Computed values

| Formula | System | Method | Remark | Nuclear quadrupole coupling constant C_Q of ¹⁷O [MHz] | ηQ |
|---|---|---|---|---|---|
| reduced-density amorphous InGaZnO₄ (ρ = 5.53 g cm⁻³) | O atom (bonded to 1 Ga and 2 Zn at 1.83 to 1.94 Å), pristine structure from quench run 6 | r²SCAN | such values missed their lab check; a learned potential made the glass | 4.52 | 0.42 |